- ZnGe2O5 [C2/c, No. 15]: hybrid DFT (HSE06) density 5.334 g/cm³, mean distance to the nearest neighbour 1.796 Å, lattice constant a 7.231 Å, lattice constant b 8.114 Å, lattice constant c 7.071 Å, β of the conventional cell 119.2 °
- HfTi2AlC4 [Pmmm, No. 47]: DFT (r2SCAN) volume 10.7 Å³ per atom
- Cu2SiSe3 [Imm2, No. 44], 2 GPa: r2SCAN+D3(BJ)+SOC volume 19.8 Å³ per atom
- CdAs2 [I4122, No. 98], under uniaxial strain of +0.8% in the [001] direction: mBJ calculated band gap 0.84 eV [observed: unstrained CdAs2 (I4122): band gap 1.0 eV (298 K)]
- B8 AlAs: PET-OMAD-S (machine-learned potential) energy of formation -0.26 eV per atom [observed: AlAs (F-43m): formation enthalpy -116.32 kJ/mol (298.15 K)]
- Ga2SbS4 [I4/m, No. 87], +1.6% (001) biaxial strain: hybrid DFT (HSE06) (remark: doubtful: a missing or small moment may come from starting with too little spin, or none) density of states within about 0.2 eV of the Fermi level 0.688 states/eV per atom
- Zr2MgAl [Cmmm, No. 65], same cell size and shape as Zr2ZnAl: N12-SX calculated band gap 0.00 eV
- Ge4S2Se5Te [P3m1]: HISS+SOC density of states within about 0.4 eV of the Fermi level 0.190 states/eV per atom
- PdZnSb2 [P-3m1, No. 164]: DFT-PBEsol (remark: without LO-TO splitting) top optical phonon 223 cm⁻¹
- Fe3Si [Fm-3m]: AM05 net moment 1.22 μB per atom [observed: saturation moment per atom 1.21 μB (D0_3 (AlFe3 type), 6.5 K)]
- CaAgIn2 [Cmcm]: DFT-PBEsol energy of formation -0.40 eV per atom
- Sn3PtS6Se2 [P3m1, No. 156], under uniaxial strain of -2.4% in the [11-20] direction: rVV10 lowest optical phonon at the zone centre (negative if imaginary) 15.64 cm⁻¹
- ordered Ga0.5Al0.5P [I-42d, No. 122], +3% (001) biaxial strain: DFT-PBEsol energy relative to the unstrained cell 13.92 meV/atom, mean in-plane stress, positive in tension 3.637 GPa
- W2RhAg [I4/mmm]: DFT-PBEsol lowest optical phonon at the zone centre (negative if imaginary) 119.2 cm⁻¹, resistivity from phonons at 300 K (in the basal plane) 36.07 μΩ cm, resistivity from phonons at 300 K (along c) 53.86 μΩ cm, electron-phonon coupling constant λ 1.024, electrons' mean free path at 300 K 2.896 nm
- CdZn5STe2Se3 [Cm]: DFT (r2SCAN) energy of formation -0.73 eV per atom
- NaLiMgS2 [P3m1, No. 156]: DFT-PBEsol (remark: without LO-TO splitting) top optical phonon 403 cm⁻¹